{"formula": "rhombohedral Tl₄BaTe₃", "sg": "R3̄m", "xc": "r²SCAN+rVV10", "G [GPa]": 13, "Young modulus [GPa]": 33}
{"formula": "tetragonal KCaCo₄As₄", "sg": "P4/mmm", "case": "spin-restricted", "xc": "DFT (r2SCAN)", "G [GPa]": 37.1, "Young modulus [GPa]": 93.6}
{"formula": "KLiSe", "sg": "P4/nmm", "xc": "DFT (PBE)", "G [GPa]": 15.3, "Young modulus [GPa]": 38}
{"formula": "Ti7B10C2", "sg": "P-6m2", "xc": "DFT (PBE)", "G [GPa]": 238, "Young modulus [GPa]": 541}
{"formula": "WCr6Pt", "sg": "Pm-3", "xc": "DFT (r2SCAN)", "G [GPa]": 80, "Young modulus [GPa]": 198}
{"formula": "orthorhombic TiCrB₂", "sg": "Pmc2₁", "xc": "DFT (r2SCAN)", "G [GPa]": 224, "Young modulus [GPa]": 522}
{"formula": "GdMo6Se8", "sg": "R-3", "xc": "DFT (r2SCAN)", "G [GPa]": 39, "Young modulus [GPa]": 100}
{"formula": "spinel ZnRh₂O₄", "xc": "DFT (r2SCAN)", "G [GPa]": 63, "Young modulus [GPa]": 171}
{"formula": "cubic LiEu₂In", "sg": "Fm3̄m", "xc": "DFT (r2SCAN)", "G [GPa]": 16, "Young modulus [GPa]": 40}
{"formula": "normal spinel Li₂ZnCl₄", "xc": "DFT (r2SCAN)", "G [GPa]": 17.6, "Young modulus [GPa]": 45}
{"formula": "oP10-CrB₄", "xc": "DFT (r2SCAN)", "G [GPa]": 281, "Young modulus [GPa]": 632}
{"formula": "orthorhombic EuYAl₂O₆", "sg": "Pmc2₁", "xc": "DFT (PBE)", "G [GPa]": 108.8, "Young modulus [GPa]": 273}
{"formula": "Mo2IrB2", "sg": "Pnnm", "xc": "DFT (PBE)", "G [GPa]": 145, "Young modulus [GPa]": 375}
{"formula": "rhombohedral RhPd₂Pt₂Zn₅", "sg": "R3̄m", "case": "spin-restricted", "xc": "DFT (r2SCAN)", "G [GPa]": 38, "Young modulus [GPa]": 106}
{"formula": "orthorhombic NbCoB₂", "sg": "Pnma", "xc": "DFT (r2SCAN)", "G [GPa]": 185, "Young modulus [GPa]": 459}
{"formula": "NbCoB", "sg": "P4/nmm", "xc": "DFT (r2SCAN)", "G [GPa]": 164, "Young modulus [GPa]": 407}
{"formula": "cubic Sr₂TlIn", "sg": "Fm3̄m", "case": "spin-restricted", "xc": "DFT (r2SCAN)", "G [GPa]": 21, "Young modulus [GPa]": 52}
{"formula": "orthorhombic YRhIr₂B₂", "sg": "Cmmm", "xc": "DFT (r2SCAN)", "G [GPa]": 126, "Young modulus [GPa]": 323}
{"formula": "BaSn3", "sg": "P63/mmc", "xc": "DFT (r2SCAN)", "G [GPa]": 16, "Young modulus [GPa]": 40}
{"formula": "tetragonal Pt₅CdAs", "sg": "P4/mmm", "xc": "DFT (r2SCAN)", "G [GPa]": 64, "Young modulus [GPa]": 173}
{"formula": "D022 HfAl3", "sg": "I4/mmm", "xc": "DFT (r2SCAN)", "G [GPa]": 94, "Young modulus [GPa]": 221}
{"formula": "orthorhombic TaBeB", "sg": "Pnma", "xc": "DFT (PBE)", "G [GPa]": 176.9, "Young modulus [GPa]": 423}
{"formula": "Ti3FeOs4", "sg": "Im-3m", "xc": "DFT (r2SCAN)", "G [GPa]": 133, "Young modulus [GPa]": 343}
{"formula": "orthorhombic Ti₃Sn", "xc": "DFT (PBE)", "G [GPa]": 52, "Young modulus [GPa]": 135}